Calculated properties

formula  space group  method  result  experimental value
La2PtSi3  #44  r2SCAN  net magnetic moment μ 0.0 μB per atom  -
V2O3  C2/m  r²SCAN+U  ΔE_f -2.4 eV per atom  V2O3 (R-3c): formation enthalpy -1226 kJ/mol (298 K)